{"compound": "Ba2IrPtSe6", "space_group": "Fm-3m, cubic", "system": "at a pressure of 2 GPa", "method": "r²SCAN", "volume [Å³ per atom]": 25.1}